Within a collision-limit estimate on r²SCAN-D4//PBE0-D3(BJ), the gas-phase reaction HfCp2(NEt2)2 → HfCp2(NEt2) + NEt2 (remark: not checked against measurements) is found to have a log10 of an upper bound on the high-pressure rate constant in s⁻¹ (200 °C) of -9.3, a log10 of an upper bound on the high-pressure rate constant in s⁻¹ (300 °C) of -4.0 and a log10 of an upper bound on the high-pressure rate constant in s⁻¹ (400 °C) of -0.4.

the transition state of the gas-phase oxidative addition RhCl(PF3)2 + H2O → RhH(OH)Cl(PF3)2 (singlet path) was studied in ωB97X-D3(BJ), where its O-H distance (breaking bond) equals 1.62 Å, its O-H Mayer bond order (breaking bond) equals 0.25, its Rh-O distance (forming bond) equals 2.00 Å, its Rh-O Mayer bond order (forming bond) equals 0.72, its Rh-H distance (forming bond) equals 1.54 Å and its Rh-H Mayer bond order (forming bond) equals 0.73.

An O atom (bonded to 1 H at 1.01 Å, 1 Zn at 2.05 Å and 2 In at 2.19 to 2.34 Å; bonded to the added H; 4.0 Å into the amorphous In3GaZn2O8 from the interface) at an O vacancy with added 2 H (charge +4; 5.7 Å into the amorphous In3GaZn2O8 from the interface) in a stack of amorphous Al$_{2}$O$_{3}$/amorphous In$_{3}$GaZn$_{2}$O$_{8}$ heterostructure was studied in PBEsol ΔSCF on HSE06 geometries (remark: atoms' shifts narrowly missed their lab check; one small model of the interface; includes a wider rearrangement of the stack; the passivant doesn't stay bonded at the defect; the defect has rebonded away from its first site), where its core-level O 1s binding-energy shift (relative to the mean line inside the amorphous In3GaZn2O8 without the defect) equals 2.00 eV, its initial-state part of the O 1s shift (relative to the mean line inside the amorphous In3GaZn2O8 without the defect) equals 1.54 eV and its final-state (screening) part of the O 1s shift (relative to the mean line inside the amorphous In3GaZn2O8 without the defect) equals 0.46 eV.

The reaction Be (adatom) + Ga (top layer) → Be (top layer) + Ga (adatom) (an adatom's exchange into the top layer) on clean GaAs(110) surface (1.35 nm² cell) was studied in r²SCAN+rVV10 (remark: not checked against measurements), where its activation barrier equals 0.32 eV and its reverse barrier equals 1.03 eV.

the hcp Ru(0001) / 1 atomic plane of bcc Mo(110) / hcp Ru(0001) junction (listed from the bottom up, matched at 15:14:15 surface cells, strained by up to 1.8%, each crystal's close-packed rows turned from the last one's by 11° then 11°) was studied in PBEsol + Landauer transport (remark: the same calculation in r2SCAN missed its lab check on sharp joins of pure metals; an idealized interface; a layer is distorted or partly rebuilt), where its specific resistance equals 0.458 fΩ m², its mean electron reflection probability equals 43.2 % and its Landauer conductance per area equals 0.9419 ×10¹⁵ S/m².

Within B2GP-PLYP-D3(BJ)//ωB97X-D3(BJ), the gas-phase dissociative ionization e⁻ + BMe2(NSi2H6) → BMe2⁺ + NSi2H6 + 2 e⁻ (remark: not checked against measurements) is found to have a thermochemical threshold energy at 0 K of 11.76 eV.

An In$_{Hf}$ center in ordered Hf$_{0.5}$Zr$_{0.5}$O$_{2}$ (Cmmm) was studied in HSE06 (remark: a lower state may be missing; the carriers may be the host's own; a charge may not be stable; a further charge may be stable; not checked against measurements), where its highest stable charge equals 1 e.

the reaction Ir(MeCp)(chd)(g) + 9/2 CH3CH(CH3)OH(g) → Ir(s) + 9/2 CH3C(CH3)O(g) + 6 C2H4(g) (chd: 1,3-cyclohexadiene) was studied in optB88-vdW//rev-vdW-DF2 (remark: this method missed its lab check, putting depositions too far uphill), where its electronic reaction energy equals 3.42 eV, its reaction free energy with each gas at 1 bar (200 °C) equals -1.67 eV, its reaction free energy with each gas at 1 bar (300 °C) equals -2.60 eV and its reaction free energy with each gas at 1 bar (400 °C) equals -3.53 eV.

Within r2SCAN, oxygen vacancy (V_O) close to the interface between amorphous SiO$_{2}$ and amorphous InGaZnO$_{4}$ (model 2) (5.4 Å into the amorphous SiO2 from interface 1, total charge 0, reaction: Si-Si + a free H atom → Si• + H-Si, or a bridge of H) (remark: one path at one site in one model; the start was held apart, and is no minimum; a doubtful saddle; no saddle lies above both ends; only H's modes are counted; not checked against measurements) is found to have a zero-point correction to the forward barrier (with hydrogen) of 0.000 eV, a zero-point correction to the forward barrier (with deuterium) of 0.000 eV, a zero-point correction to the reverse barrier (with hydrogen) of -0.188 eV, a zero-point correction to the reverse barrier (with deuterium) of -0.133 eV, a zero-point correction to the reaction energy (with hydrogen) of 0.188 eV and a zero-point correction to the reaction energy (with deuterium) of 0.133 eV.

An In atom (bonded to 5 O at 2.02 to 2.21 Å) in amorphous form of In$_{2}$O$_{3}$ (defect-free, quenched sample 1) was studied in r2SCAN (remark: such values missed their lab check, which had only other elements; a learned potential made the glass), where its quadrupole coupling C_Q of ¹¹⁵In equals 200 MHz and its field-gradient asymmetry η equals 0.74.

Within r2SCAN, an O vacancy in amorphous InGaZnO4 of low density (5.24 g/cm³) (168-atom sample no. 8, Fermi level at the conduction band minimum, against ½O2) (remark: a learned potential made the glass; not checked against measurements) is found to have a formation energy at the most stable site (charge +2) of 2.25 eV.

a shorted PbTiO$_{3}$ FeCAP (P4mm phase, (001) orientation) with SrO-terminated SrRuO$_{3}$(001) on both sides (25 cation planes thick, ending in TiO2, cubic perovskite SrRuO3 strained to fit the film, abrupt single-domain model) was studied in r²SCAN+rVV10 (remark: not checked against measurements; carriers spilled into the film in r2SCAN+rVV10, so barriers and fields reflect a pinned band edge, not the interface), where its out-of-plane polarization in the film's middle as a share of the bulk's equals 68 %.

Within rev-vdW-DF2, CoCp(CO)2 adsorbed on bare Ti(0001) (coverage 0.84 per nm², intact) (remark: the same calculation in r2SCAN+rVV10 missed its lab check; the program warned about an electronic state; partly dissociated, with a bond stretched by over 18%) is found to have an adsorption energy (negative if bound) of -7.82 eV.

Within rev-vdW-DF2//r²SCAN+rVV10, the reaction Cl* + H* → HCl(g) (recombinative desorption) at the two atoms of one dimer (Si-Cl and Si-H) on otherwise clean Si(001)-2×1 (2.36 nm² cell) (remark: r2SCAN+rVV10 missed its lab check on barriers; no saddle was found) is found to have an activation barrier of 2.66 eV.

the dissociation of adsorbed CH$_{4}$ into adsorbed CH$_{3}$ and H on the Hf/N-terminated HfN(100) surface was studied in r²SCAN+rVV10//rev-vdW-DF2 (remark: not checked against measurements; the program warned about an electronic state), where its reaction energy (each species adsorbed separately) equals -0.50 eV.

interstitial hydrogen close to the interface of a HfO$_{2}$/SiO$_{2}$ bilayer on (001)-oriented Si$_{0.5}$Ge$_{0.5}$ biaxially strained to the Si lattice constant (0.3 Å into the Si0.5Ge0.5 from interface 1, the upper (001) face of Si0.5Ge0.5 against SiO2, bonded to 1 Ge + 1 Si at charge +1, bonded to 1 Si at charge -1, Fermi level at the VBM of Si0.5Ge0.5, against H2 molecules) was studied in HISS (remark: one site in one model; a lower state of another sort isn't counted; not checked against measurements), where its formation energy (charge 0) equals 1.36 eV.

the gas-phase addition MoO2Cl2 + SiH4 → MoH(O)(SiH3O)Cl2 was studied in ωB97X-D3(BJ), where its Si-H distance (broken bond, in the product) equals 4.11 Å, its Si-H Mayer bond order (broken bond, in the product) equals 0.00, its Mo-H distance (new bond in the product) equals 1.66 Å, its Mo-H Mayer bond order (new bond in the product) equals 0.91, its Si-O distance (new bond in the product) equals 1.67 Å and its Si-O Mayer bond order (new bond in the product) equals 0.95.

Within HSE06 on r²SCAN geometries, a hydroxyl's O at interstitial H (charge +1) in amorphous phase of In-Ga-Zn-O with 3:1:2 cation stoichiometry (remark: such values missed their lab check; a learned potential made the glass; some sites aren't minima in HSE06; some sites include a lasting rearrangement of the glass) is found to have a size of the quadrupole coupling C_Q of ¹⁷O (mean over the 5 sites where it's bonded to 3 In) of 5.33 MHz.

Within RPBE, an adsorbed Ru monomer on I-modified Cu(100) (¼ ML I) (remark: not checked against measurements; the added element's arrangement is assumed) is found to have a hopping diffusion barrier in the easiest direction of 0.726 eV.

Within r²SCAN-D4//ωB97X-D3(BJ), gaseous PHCl (name: chlorohydridophosphorus) (remark: not checked against measurements) is found to have a vertical ionization energy of 9.36 eV, an adiabatic ionization energy of 9.27 eV, a vertical electron affinity of 1.14 eV, an adiabatic electron affinity of 1.30 eV and an anion vertical detachment energy of 1.40 eV.

Within HSE06 on r²SCAN geometries, an O atom (bonded to 2 In and 1 Zn at 1.92 to 2.12 Å) in amorphous In-Ga-Zn oxide (In:Ga:Zn = 1:1:2) (defect-free, quenched sample 2) (remark: such values missed their lab check; a learned potential made the glass) is found to have a quadrupole coupling C_Q of ¹⁷O of 4.45 MHz.

A C atom (bonded to 2 O, and to 3 Ru of the surface) of intact adsorbed CO2 on bare Ru(0001) (coverage 0.99 per nm²) was studied in r²SCAN ΔSCF on r²SCAN+rVV10 geometries, where its core-level C 1s binding energy (from the Fermi level, calibrated to one measured line) equals 286.15 eV.

Within r²SCAN+rVV10, lone Nb atom on a substrate-free pristine hexagonal bilayer SiO$_{2}$ membrane (where it lands) (remark: this method missed its lab check) is found to have a distance from the sheet's mid-plane of 4.55 Å.

An O atom (bonded to 3 In and 1 Ga at 1.88 to 2.33 Å) in amorphous In-Ga-O with In:Ga = 1:1 (defect-free, quenched sample 1) was studied in HSE06 on r²SCAN geometries (remark: such values missed their lab check; a learned potential made the glass), where its quadrupole coupling C_Q of ¹⁷O equals -2.40 MHz.